Simulation summary

[DFT-PBE] ScMn3Ga7 (C2): enthalpy of formation = -0.09 eV/atom
[DFT-PBEsol] SbAlP2 (P-4m2): atomic volume = 24.4 Å³/atom